DFT results

1. tetragonal BaRu2SbP in I4mm: PET-OMAD-S (machine-learned potential) (remark: without LO-TO splitting) maximum zone-center phonon frequency (no LO-TO splitting) 361 cm-1
2. La2CoNiC in P4/mmm: HSE (remark: without LO-TO splitting) maximum zone-center phonon frequency (no LO-TO splitting) 788 cm-1